Calculated properties

Formula & Space group & Method & ε_1 at 633 nm & Imaginary part of the dielectric function at 633 nm \\
\hline
Cu5Au2Ga & No. 139 & r²SCAN & -14 & 5.8 \\
Pt2Cu5Au2 & No. 12 & r²SCAN & -9.7 & 16 \\
Hf2CuGe4 & No. 63 & r²SCAN & 1.9 & 28 \\
Mn2Se3 & No. 166 & r²SCAN+rVV10 & -1.5 & 9.0 \\
Sr2RhAu3In4 & No. 115 & r²SCAN & -11 & 14 \\
KY2Ti2O5S2 & No. 123 & r²SCAN & 3.4 & 0.16 \\
Sc2MgIr5B2 & No. 127 & r²SCAN & 11 & 24 \\
BaInSn & No. 44 & r²SCAN & 5.8 & 22 \\
CuAu2Zn & No. 139 & r²SCAN & -15 & 1.9 \\
La2Cu4AsP3 & No. 115 & r²SCAN & 11 & 18 \\
Sc4Sb2N & No. 139 & r²SCAN & 3.5 & 6.5 \\
Sr5Ag3 & No. 140 & r²SCAN & -9.4 & 7.8 \\